FrKCl2 (R-3m)
functional: r2SCAN
theoretical smallest direct gap: 5.107 eV

ordered RbCl₀.₂I₀.₈(001) (Immm), 12.7 Å thin film
functional: r2SCAN
theoretical smallest direct gap: 3.890 eV

Ca₂HfPbO₆(010) (P2₁/c), 5.8 Å thin film
functional: HSE06
theoretical smallest direct gap: 3.356 eV

BaHAt(100) (P4/nmm), 14.2 Å thin film
functional: PBEsol
theoretical smallest direct gap: 2.694 eV

Ba₂YO₃F(100) (P4/nmm), 8.7 Å thin film
functional: r2SCAN
theoretical smallest direct gap: 3.151 eV

CdO(111) (Pm-3n), 7.2 Å thin film
functional: N12
theoretical smallest direct gap: 1.329 eV
experiment: bulk CdO (rock salt, Fm-3m): smallest direct gap = 2.3 eV

ordered Cd₀.₂₅Zn₀.₇₅S₀.₅Te₀.₅(11-20) (P3m1), 10.3 Å thin film
functional: HISS+SOC
theoretical smallest direct gap: 2.494 eV

MgZn₂SSe₂(100) (I-4m2), 4.0 Å thin film
functional: r2SCAN
theoretical smallest direct gap: 3.108 eV

AgZnVO₄(100) (I-4), 12.6 Å thin film
functional: HSE06
theoretical smallest direct gap: 3.968 eV

Sb₆Se₂Te₇ (Cm), two-dimensional (2D) nanosheet, 1L nanosheet
functional: mTASK
theoretical smallest direct gap: 1.243 eV

K₂BF₆(010) (Cm), 10.4 Å thin film
functional: HSE06
remark: doubtful: the gap is so narrow that the bands may be crossed or inverted
theoretical smallest direct gap: 0.087 eV

Cu₂O(100) (Cmcm), 7.4 Å thin film
functional: HSE12s
theoretical smallest direct gap: 2.581 eV
experiment: bulk Cu2O (Pn-3m): band gap = 2.1 eV (298 K)

BaMgAsH (P3m1)
functional: TASK
theoretical smallest direct gap: 3.591 eV

Rb₂PdH₄(100) (P4₂/mnm), 11.6 Å thin film
functional: HSE06
theoretical smallest direct gap: 4.091 eV

SnZnSe₂ (P6₃mc), two-dimensional (2D) nanosheet, 3L
functional: HISS
theoretical smallest direct gap: 0.710 eV

Rb₂PoCl₆(101) (I4/m), 11.9 Å thin film
functional: HSE06
theoretical smallest direct gap: 4.500 eV